{"formula": "MnFe2", "sg": "P-3m1", "xc": "PET-OMat-S (machine-learned potential)", "volume per atom [Å³/atom]": 11.2}
{"formula": "HgZnCd2Mg2O6", "sg": "Cm", "xc": "r2SCAN", "effective mass of electrons [m_e]": 0.18}
{"formula": "L10 MnGa", "sg": "P4/mmm", "xc": "PBEsol", "lattice parameter a [Å]": 2.687, "lattice parameter c [Å]": 3.579, "theoretical density [g/cm3]": 8.011, "mean distance to the closest neighbouring atom [Å]": 2.610, "minimum distance between any two atoms [Å]": 2.610}
{"formula": "NbTiGe2Si2", "sg": "C2", "xc": "PET-OMat-S (machine-learned potential)", "remark": "without LO-TO splitting", "top zone-centre optical mode [cm^-1]": 361}
{"formula": "IrGe", "sg": "Pnma", "xc": "LDA", "DOS near EF (about ±0.2 eV) [states/eV per atom]": 0.543}
{"formula": "Sn2ZnNi", "sg": "P-3m1", "xc": "PBEsol", "volume per atom [Å³/atom]": 18.7}
{"formula": "monoclinic InGaO3", "sg": "C2/m", "xc": "PBEsol", "average distance d_avg from In to the 6 nearest atoms [Å]": 2.176}
{"formula": "Sn3S2Se4", "sg": "Cm", "case": "substitutional Sb on the S site (site 1 of 2), 1 out of 6", "xc": "LDA", "remark": "doubtful: it includes the strain energy of another functional's geometry", "substitution energy E_sub [eV]": 1.43}
{"formula": "Ca2SbBr (11-20)", "sg": "P-6m2", "case": "7.9-Å-thick slab", "xc": "AM05", "CBM depth below vacuum [eV]": 2.09}
{"formula": "cubic sodium sulfide", "case": "neutral S self-interstitial, 48-site supercell, μ_Na at the Na-rich limit", "xc": "PBEsol", "remark": "doubtful: it includes the strain energy of another functional's geometry", "defect formation energy [eV]": 3.93}
{"formula": "MgZnO2", "sg": "Pmn21", "case": "Mn substituting for Zn, 1 in 8", "xc": "AM05", "total magnetic moment per cell [μB]": 5, "highest spin moment of any atom [μB]": 4.376}
{"formula": "Fe4Pt4Ni3Pd", "sg": "P1", "xc": "PBEsol", "remark": "doubtful: it includes the strain energy of another functional's geometry", "formation enthalpy [eV atom⁻¹]": -0.10}
{"formula": "tantalum pentoxide (010)", "sg": "Cmmm", "case": "6.6-Å-thick slab", "xc": "PBE", "CBM depth below vacuum [eV]": 3.70, "measured": "Ta2O5 (phase not stated): electron affinity 3.2 eV"}
{"formula": "CdCs4AsP (11-20)", "sg": "R3m", "case": "12.4-Å-thick slab", "xc": "r2SCAN", "specific surface energy [J/m2]": 0.22}
{"formula": "NbTaIn2P4Br4", "case": "sheet", "xc": "PBE", "remark": "doubtful", "ionization energy [eV]": 5.88}
{"formula": "PbHfNP", "sg": "R3m", "case": "sheet, 3 layers", "xc": "PBE+D3(BJ)", "remark": "doubtful", "work function Φ [eV]": 5.01}